{"formula": "rhombohedral lithium iridium bismuth oxide LiIrBi2O6", "sg": "R3", "xc": "SG4", "N(E) within ~0.4 eV of EF [states/eV per atom]": 0.468}
{"formula": "trigonal molybdenum chromium carbide MoCrC", "sg": "P3m1", "xc": "HSE", "N(E) within ~0.4 eV of EF [states/eV per atom]": 0.490}
{"formula": "B20 NiSi", "case": "point defect Zn_Si, 1/16 substitution", "xc": "GGA-PBEsol", "remark": "doubtful: the average over energy may be far from the value at the Fermi level itself, and can even change the other way", "N(E) within ~0.4 eV of EF [states/eV per atom]": 0.327}
{"formula": "Rb2WClBr5", "sg": "I4mm", "xc": "r²SCAN+SOC", "remark": "doubtful: a missing or small moment may come from starting with too little spin, or none", "N(E) within ~0.4 eV of EF [states/eV per atom]": 0.657}
{"formula": "tetragonal scandium aluminum silicide ScAl2Si", "sg": "P4/mmm", "case": "point defect In_Al, 1/16 substitution", "xc": "r²SCAN", "N(E) within ~0.4 eV of EF [states/eV per atom]": 0.372}
{"formula": "elpasolite Rb2NaVF6", "case": "point defect Va_F⁰, cell size N_atoms = 30", "xc": "AM05", "N(E) within ~0.4 eV of EF [states/eV per atom]": 0.428, "DOS spin polarization near EF [%]": 100, "total magnetization of the cell [μ_B]": 7, "maximum atom-resolved spin moment [μ_B]": 2.288}
{"formula": "tetragonal IrAl5 intermetallic", "sg": "I4/mcm", "case": "point defect H_i⁰, cell size N_atoms = 24", "xc": "vdW-DF-cx", "N(E) within ~0.4 eV of EF [states/eV per atom]": 0.271}
{"formula": "triclinic Ge5Si5C2", "sg": "P1", "case": "point defect Va_Ge⁰ (site 4 of 5), cell size N_atoms = 24", "xc": "r²SCAN+SOC", "N(E) within ~0.4 eV of EF [states/eV per atom]": 0.186}
{"formula": "TiTeSe2", "sg": "Pm", "xc": "rev-vdW-DF2", "N(E) within ~0.4 eV of EF [states/eV per atom]": 0.292, "energy of mixing ΔE_mix (reference states: TiSe3 and TiTe3, both in space group P21/m) [meV/atom]": 4.158}
{"formula": "orthorhombic titanium tantalum molybdenum silicide Ti2TaMoSi4", "sg": "Pmm2", "case": "point defect Mo_Ti⁰ (next to 4 Mo, 6 Si and 2 Ti), cell size N_atoms = 32", "xc": "WC", "N(E) within ~0.4 eV of EF [states/eV per atom]": 0.552}
{"formula": "hexagonal ruthenium silicide Ru5Si3", "sg": "P6_3/mcm", "case": "point defect Si_Ru⁰ (14-fold site), cell size N_atoms = 32", "xc": "HSE", "N(E) within ~0.4 eV of EF [states/eV per atom]": 0.348}
{"formula": "L12 AuCu3", "sg": "Pm-3m", "case": "point defect Pd_Au, 1/8 substitution", "xc": "r²SCAN+rVV10", "N(E) within ~0.4 eV of EF [states/eV per atom]": 0.266}
{"formula": "trigonal Ga2AlN2P", "sg": "P3m1", "xc": "WC", "N(E) within ~0.4 eV of EF [states/eV per atom]": 0.084}
{"formula": "pyrite-type RuO2", "case": "point defect Be_Ru, 1/8 substitution", "xc": "GGA-PBEsol", "N(E) within ~0.4 eV of EF [states/eV per atom]": 0.536}
{"formula": "WMo4Ge10", "sg": "Fmmm", "case": "As substituting for Ge (next to 5 Ge, 2 Mo and 3 W), 1 in 30", "xc": "r²SCAN", "N(E) within ~0.4 eV of EF [states/eV per atom]": 0.218}
{"formula": "triclinic copper tantalum oxide Cu3Ta2O8", "sg": "P-1", "xc": "AM05", "remark": "not the ground state", "N(E) within ~0.4 eV of EF [states/eV per atom]": 0.410, "DOS spin polarization near EF [%]": -16.21, "maximum atom-resolved spin moment [μ_B]": 0.503}
{"formula": "monoclinic titanium chromium phosphide TiCrP8", "sg": "C2", "xc": "AM05", "N(E) within ~0.4 eV of EF [states/eV per atom]": 0.418, "DOS spin polarization near EF [%]": -18.81, "maximum atom-resolved spin moment [μ_B]": 0.707}
{"formula": "A15 Mo3Ge", "xc": "GGA-PBEsol", "N(E) within ~0.4 eV of EF [states/eV per atom]": 0.504}
{"formula": "orthorhombic hafnium zirconium nitride HfZr3N2", "sg": "Cmmm", "case": "point defect Nb_Hf, 1/4 substitution", "xc": "GGA-PBEsol", "N(E) within ~0.4 eV of EF [states/eV per atom]": 0.485}
{"formula": "tetragonal yttrium gold aluminum silicide YAu2Al4Si", "sg": "P4/nmm", "case": "point defect Cu_Au (5-fold site), 1/8 substitution", "xc": "r²SCAN-L", "N(E) within ~0.4 eV of EF [states/eV per atom]": 0.218}
{"formula": "trigonal iridium germanide IrGe4", "sg": "P3_121", "case": "point defect Ta_Ge (site 2 of 3), 1/24 substitution", "xc": "HSE", "N(E) within ~0.4 eV of EF [states/eV per atom]": 0.169}
{"formula": "ZrAg5", "sg": "C2/m", "xc": "HSE", "N(E) within ~0.4 eV of EF [states/eV per atom]": 0.380}
{"formula": "ScNi2Ge2", "sg": "I4/mmm", "xc": "N12", "N(E) within ~0.4 eV of EF [states/eV per atom]": 0.687}
{"formula": "tetragonal W2MoGe2Si4", "sg": "I4mm", "xc": "BEEF-vdW", "N(E) within ~0.4 eV of EF [states/eV per atom]": 0.170}